Calculated properties

1. InGaZnO4 (amorphous, quench rate = 270 K/ps), Zn atom (neighbours O at 1.88, 1.92, 1.98 and 2.11 Å; nearest metal Zn at 3.00 Å), pristine structure from quench run 7: HSE06 ΔSCF on r2SCAN geometries (remark: not checked against measurements; a learned potential made the glass) core-level Zn 2p binding-energy shift (relative to its element's mean in the defect-free film) 0.01 eV
2. non-crystalline In–Ga–Zn oxide with [In]:[Ga]:[Zn] = 2:1:1, Zn atom (neighbours O at 1.87, 1.93, 2.07 and 2.10 Å; nearest metal In at 3.02 Å), pristine structure from quench run 5: r2SCAN ΔSCF (remark: not checked against measurements; a learned potential made the glass) core-level Zn 2p binding-energy shift (relative to its element's mean in the defect-free film) 0.05 eV